With r²SCAN, we obtain for the magnesium manganese indium sulfide MgMnIn4S8 (space group R3m) (300 K) a lattice thermal conductivity within one 100 nm grain (a) of 2.3 W/(m K), a lattice thermal conductivity within one 100 nm grain (b) of 2.3 W/(m K) and a lattice thermal conductivity within one 100 nm grain (c) of 2.3 W/(m K).
With r²SCAN, we obtain for GeO5SnSr (space group C2/c) (600 K) a lattice thermal conductivity within one 100 nm grain (a) of 2.0 W/(m K), a lattice thermal conductivity within one 100 nm grain (b) of 1.9 W/(m K) and a lattice thermal conductivity within one 100 nm grain (c) of 1.8 W/(m K).
With r²SCAN+rVV10, we obtain for CsKYb2P2 (space group P4mm) (at 300 K) a lattice thermal conductivity within one 100 nm grain (a) of 0.93 W/(m K), a lattice thermal conductivity within one 100 nm grain (b) of 0.93 W/(m K) and a lattice thermal conductivity within one 100 nm grain (c) of 0.39 W/(m K).
Calculations on Se5TeY4 (space group C2/m) (300 K) with r²SCAN+rVV10 yield a lattice thermal conductivity within one 100 nm grain (a) of 1.8 W/(m K), a lattice thermal conductivity within one 100 nm grain (b) of 3.7 W/(m K) and a lattice thermal conductivity within one 100 nm grain (c) of 1.5 W/(m K).
With r²SCAN, we obtain for Al5BO9 (space group Cmc2_1) (300 K) a lattice thermal conductivity within one 100 nm grain (a) of 7.5 W/(m K), a lattice thermal conductivity within one 100 nm grain (b) of 3.7 W/(m K) and a lattice thermal conductivity within one 100 nm grain (c) of 5.5 W/(m K).
Calculations on alpha-GaLi5O4 (300 K) with r²SCAN yield a lattice thermal conductivity within one 100 nm grain (a) of 4.3 W/(m K), a lattice thermal conductivity within one 100 nm grain (b) of 4.1 W/(m K) and a lattice thermal conductivity within one 100 nm grain (c) of 3.9 W/(m K).
Calculations on CoMnO7P2 (space group P1) (300 K) with r²SCAN+U yield a lattice thermal conductivity within one 100 nm grain (a) of 1.8 W/(m K), a lattice thermal conductivity within one 100 nm grain (b) of 1.7 W/(m K) and a lattice thermal conductivity within one 100 nm grain (c) of 1.6 W/(m K).
With r²SCAN+rVV10, we obtain for FeNbTe3 (space group P21/m) (at 600 K) a lattice thermal conductivity within one 100 nm grain (a) of 0.56 W/(m K), a lattice thermal conductivity within one 100 nm grain (b) of 3.0 W/(m K) and a lattice thermal conductivity within one 100 nm grain (c) of 1.6 W/(m K).
Calculations on the strontium nickel plutonium oxide SrNiPuO6 (space group C2/c) (300 K) with r²SCAN+U yield a lattice thermal conductivity within one 100 nm grain (a) of 3.8 W/(m K), a lattice thermal conductivity within one 100 nm grain (b) of 3.6 W/(m K) and a lattice thermal conductivity within one 100 nm grain (c) of 2.2 W/(m K).
With r²SCAN+U, we obtain for BiFeO6Sb (space group P312) (300 K) (remark: metallic, and in good metals electrons carry most of the heat; the lattice part leaves out scattering by electrons, so may be too high) a lattice thermal conductivity within one 100 nm grain (a) of 3.8 W/(m K), a lattice thermal conductivity within one 100 nm grain (b) of 3.8 W/(m K) and a lattice thermal conductivity within one 100 nm grain (c) of 3.1 W/(m K).
With r²SCAN+U, we obtain for the vanadium oxide VO2 (space group C2/c) (600 K) a lattice thermal conductivity within one 100 nm grain (a) of 6.1 W/(m K), a lattice thermal conductivity within one 100 nm grain (b) of 4.5 W/(m K) and a lattice thermal conductivity within one 100 nm grain (c) of 5.8 W/(m K).
With r²SCAN, we obtain for InP3Si (space group Pnma) (300 K) a lattice thermal conductivity within one 100 nm grain (a) of 2.6 W/(m K), a lattice thermal conductivity within one 100 nm grain (b) of 3.8 W/(m K) and a lattice thermal conductivity within one 100 nm grain (c) of 1.3 W/(m K).
With r²SCAN, we obtain for O7P2Sn (space group P-1) (600 K) a lattice thermal conductivity within one 100 nm grain (a) of 1.9 W/(m K), a lattice thermal conductivity within one 100 nm grain (b) of 1.8 W/(m K) and a lattice thermal conductivity within one 100 nm grain (c) of 1.6 W/(m K).
With r²SCAN, we obtain for the strontium copper ruthenium oxide Sr6CuRu2O12 (space group C2/m) (300 K) a lattice thermal conductivity within one 100 nm grain (a) of 1.8 W/(m K), a lattice thermal conductivity within one 100 nm grain (b) of 2.3 W/(m K) and a lattice thermal conductivity within one 100 nm grain (c) of 2.0 W/(m K).
With r²SCAN, we obtain for Al3CrS6 (space group R3) (at 600 K) a lattice thermal conductivity within one 100 nm grain (a) of 3.2 W/(m K), a lattice thermal conductivity within one 100 nm grain (b) of 3.2 W/(m K) and a lattice thermal conductivity within one 100 nm grain (c) of 2.1 W/(m K).
With r²SCAN, we obtain for the strontium zinc oxide SrZn2O3 (space group Immm) (300 K) a lattice thermal conductivity within one 100 nm grain (a) of 3.8 W/(m K), a lattice thermal conductivity within one 100 nm grain (b) of 3.7 W/(m K) and a lattice thermal conductivity within one 100 nm grain (c) of 2.8 W/(m K).
Calculations on NaLuSiO4 (space group Pnma) (at 600 K) with r²SCAN yield a lattice thermal conductivity within one 100 nm grain (a) of 2.0 W/(m K), a lattice thermal conductivity within one 100 nm grain (b) of 2.9 W/(m K) and a lattice thermal conductivity within one 100 nm grain (c) of 2.2 W/(m K).
Calculations on Sr3Ga3TaSi2O14 (space group P321) (at 600 K) with r²SCAN yield a lattice thermal conductivity within one 100 nm grain (a) of 1.1 W/(m K), a lattice thermal conductivity within one 100 nm grain (b) of 1.1 W/(m K) and a lattice thermal conductivity within one 100 nm grain (c) of 1.4 W/(m K).
Calculations on the gadolinium ruthenium oxide Gd5Ru2O12 (space group C2/m) (300 K) with r²SCAN yield a lattice thermal conductivity within one 100 nm grain (a) of 4.9 W/(m K), a lattice thermal conductivity within one 100 nm grain (b) of 7.2 W/(m K) and a lattice thermal conductivity within one 100 nm grain (c) of 4.3 W/(m K).
Calculations on the barium strontium indium arsenide Ba2SrIn2As4 (space group C2/m) (300 K) with r²SCAN+rVV10 yield a lattice thermal conductivity within one 100 nm grain (a) of 0.97 W/(m K), a lattice thermal conductivity within one 100 nm grain (b) of 1.8 W/(m K) and a lattice thermal conductivity within one 100 nm grain (c) of 0.88 W/(m K).
With r²SCAN, we obtain for Na2O7Si2Zn2 (space group Ama2) (300 K) a lattice thermal conductivity within one 100 nm grain (a) of 1.9 W/(m K), a lattice thermal conductivity within one 100 nm grain (b) of 1.7 W/(m K) and a lattice thermal conductivity within one 100 nm grain (c) of 2.3 W/(m K).
Calculations on the yttrium protactinium selenide YPaSe4 (space group C2/m) (300 K) with r²SCAN+rVV10 yield a lattice thermal conductivity within one 100 nm grain (a) of 1.9 W/(m K), a lattice thermal conductivity within one 100 nm grain (b) of 5.5 W/(m K) and a lattice thermal conductivity within one 100 nm grain (c) of 4.5 W/(m K).
Calculations on the yttrium manganese chromium oxide Y2MnCrO6 (space group P2_1/c) (300 K) with r²SCAN+U yield a lattice thermal conductivity within one 100 nm grain (a) of 4.9 W/(m K), a lattice thermal conductivity within one 100 nm grain (b) of 5.0 W/(m K) and a lattice thermal conductivity within one 100 nm grain (c) of 4.8 W/(m K).
With r²SCAN+rVV10, we obtain for Bi2S2Se (space group R-3m) (300 K) a lattice thermal conductivity within one 100 nm grain (a) of 2.3 W/(m K), a lattice thermal conductivity within one 100 nm grain (b) of 2.3 W/(m K) and a lattice thermal conductivity within one 100 nm grain (c) of 0.49 W/(m K).
With r²SCAN, we obtain for S6Si2Sn (space group C2/c) (300 K) a lattice thermal conductivity within one 100 nm grain (a) of 1.8 W/(m K), a lattice thermal conductivity within one 100 nm grain (b) of 1.7 W/(m K) and a lattice thermal conductivity within one 100 nm grain (c) of 1.7 W/(m K).
Calculations on the lithium magnesium vanadium oxide LiMgVO4 (space group Cmcm) (300 K) with r²SCAN yield a lattice thermal conductivity within one 100 nm grain (a) of 6.2 W/(m K), a lattice thermal conductivity within one 100 nm grain (b) of 5.7 W/(m K) and a lattice thermal conductivity within one 100 nm grain (c) of 6.7 W/(m K).
Calculations on the barium neodymium gallium oxide BaNdGaO4 (space group P2_12_12_1) (600 K) with r²SCAN yield a lattice thermal conductivity within one 100 nm grain (a) of 1.5 W/(m K), a lattice thermal conductivity within one 100 nm grain (b) of 1.4 W/(m K) and a lattice thermal conductivity within one 100 nm grain (c) of 1.5 W/(m K).
Calculations on the barium neodymium manganese sulfide BaNd2MnS5 (space group I4/mcm) (300 K) with r²SCAN yield a lattice thermal conductivity within one 100 nm grain (a) of 1.1 W/(m K), a lattice thermal conductivity within one 100 nm grain (b) of 1.1 W/(m K) and a lattice thermal conductivity within one 100 nm grain (c) of 0.95 W/(m K).
With r²SCAN, we obtain for B3CsO9Zn4 (space group P2/c) (300 K) a lattice thermal conductivity within one 100 nm grain (a) of 1.2 W/(m K), a lattice thermal conductivity within one 100 nm grain (b) of 1.8 W/(m K) and a lattice thermal conductivity within one 100 nm grain (c) of 1.1 W/(m K).
Calculations on RbLaS2 (space group R-3m) (at 600 K) with r²SCAN+rVV10 yield a lattice thermal conductivity within one 100 nm grain (a) of 1.6 W/(m K), a lattice thermal conductivity within one 100 nm grain (b) of 1.6 W/(m K) and a lattice thermal conductivity within one 100 nm grain (c) of 0.88 W/(m K).
With r²SCAN+rVV10, we obtain for ClErS (space group Pmmn) (300 K) a lattice thermal conductivity within one 100 nm grain (a) of 5.3 W/(m K), a lattice thermal conductivity within one 100 nm grain (b) of 5.0 W/(m K) and a lattice thermal conductivity within one 100 nm grain (c) of 0.58 W/(m K).
Calculations on double perovskite Ca2NiO6W (600 K) with r²SCAN+U yield a lattice thermal conductivity within one 100 nm grain (a) of 2.4 W/(m K), a lattice thermal conductivity within one 100 nm grain (b) of 2.2 W/(m K) and a lattice thermal conductivity within one 100 nm grain (c) of 2.4 W/(m K).